## BiSc2O [P4/nmm]
r2SCAN results
reflectance (450 nm): 41 %
reflectance (550 nm): 38 %
reflectance (633 nm): 36 %
reflectance (650 nm): 36 %

## AuPtTe4 [C2/m]
r²SCAN+rVV10 results
reflectance (450 nm): 66 %
reflectance (550 nm): 74 %
reflectance (633 nm): 76 %
reflectance (650 nm): 76 %

## Ca2YAu2 [P4/mbm]
r2SCAN results
reflectance (450 nm): 61 %
reflectance (550 nm): 66 %
reflectance (633 nm): 66 %
reflectance (650 nm): 67 %

## Rh2SrB2 [Fddd]
r2SCAN results
reflectance (450 nm): 47 %
reflectance (550 nm): 50 %
reflectance (633 nm): 46 %
reflectance (650 nm): 45 %

## Ni2LaSi2 [I4/mmm]
r2SCAN results
reflectance (450 nm): 40 %
reflectance (550 nm): 40 %
reflectance (633 nm): 40 %
reflectance (650 nm): 39 %

## CeEuCo4Si4 [P4/mmm]
r2SCAN results
reflectance (450 nm): 36 %
reflectance (550 nm): 47 %
reflectance (633 nm): 50 %
reflectance (650 nm): 51 %

## MnMgB4 [P6/mmm]
r2SCAN results
reflectance (450 nm): 46 %
reflectance (550 nm): 41 %
reflectance (633 nm): 37 %
reflectance (650 nm): 38 %

## Au2HfIn [Fm-3m]
r2SCAN results
reflectance (450 nm): 51 %
reflectance (550 nm): 60 %
reflectance (633 nm): 64 %
reflectance (650 nm): 65 %

## Sn3Se4 [R-3m]
r²SCAN+rVV10 results
reflectance (450 nm): 48 %
reflectance (550 nm): 44 %
reflectance (633 nm): 37 %
reflectance (650 nm): 35 %

## InAu4Sr2Si3 [P-4m2]
r2SCAN results
reflectance (450 nm): 46 %
reflectance (550 nm): 52 %
reflectance (633 nm): 53 %
reflectance (650 nm): 53 %

## Ga4Pt4La3 [Immm]
r2SCAN results
reflectance (450 nm): 47 %
reflectance (550 nm): 49 %
reflectance (633 nm): 53 %
reflectance (650 nm): 55 %

## SnAl2Y2Si [Amm2]
r2SCAN results
reflectance (450 nm): 52 %
reflectance (550 nm): 54 %
reflectance (633 nm): 54 %
reflectance (650 nm): 54 %